| crystal | space group | case | functional | cell parameter a [angstrom] | lattice constant c [angstrom] | ⟨d⟩ from the doped site to its 12 NNs [angstrom] | ΔV_atom/V_atom [%] |
|---|---|---|---|---|---|---|---|
| intermetallic IrNi2 | I4/mmm | substitutional Pt impurity at the Ir site, 11.1% Pt-doped | DFT-PBEsol | 2.618 | 10.28 | 2.588 | 0.234 |